First-principles data

PBEsol predicts that orthorhombic K₂BaIrO₅ [#71] (-0.5% biaxial strain in the (001) plane) has a calculated bandgap energy of 0.00 eV. PBEsol+SOC gives monoclinic BaSr₃Ce₂O₆ [#5] a calculated bandgap energy of 0.00 eV. HSE06 predicts that monoclinic Ba₂Mg₆Si₂Ge [#8] has a calculated bandgap energy of 0.00 eV. r²SCAN predicts that FeTi2Si2 [C2/m] (-2% biaxial strain in the (001) plane) has a calculated bandgap energy of 0.00 eV. HSE06 gives monoclinic TaAsP [#13] a calculated bandgap energy of 0.00 eV. PBE0 gives HgZnSSe [R3m] (-1.5% biaxial strain in the (0001) plane) a calculated bandgap energy of 1.36 eV. mBEEF predicts that rhombohedral Ag₂MnWO₆ [#146] has a calculated bandgap energy of 1.75 eV. vdW-DF3-opt1 gives tetragonal YScAu₂Cd₂ [#123] a calculated bandgap energy of 0.00 eV. DD-r²SCANH predicts that tetragonal Cs₂InBr₅ [#123] has a calculated bandgap energy of 4.80 eV. GW (G₀W₀@r²SCAN) predicts that triclinic C₁₆H₁₁ClO [#1] has a calculated bandgap energy of 4.16 eV. HSE06 gives cubic Ba₂FePtO₆ [#225] (-0.8% biaxial strain in the (110) plane) a calculated bandgap energy of 0.00 eV. SCAN gives orthorhombic InB₄P₂As₃ [#44] a calculated bandgap energy of 0.00 eV.